First-principles data

titanium cobalt germanide (TiCoGe) (P-62m), at 5 GPa
functional: DFT-PBEsol
net magnetic moment μ: 0.03 μ_B/atom

L10 MnRh (P4/mmm), lattice parameters set to VRh values
functional: WC
net magnetic moment μ: 0.95 μ_B/atom